DFT results

ωB97M-V/SMD//B3LYP-D4 with no outer waters predicts that the aqueous species SiO(C2H2O3)(OH)2²⁻ (tetrahedral, singlet, ligand bound by 1 alcohol O; ligand, in any protonation state: glycolate) has a Wiberg bond order from Si to the ligand's alcohol O of 0.63, a Wiberg bond index for Si–O(oxido) of 1.10, a minimum Si–OH Wiberg bond order of 0.67 and a largest Si–hydroxide Wiberg bond order of 0.69.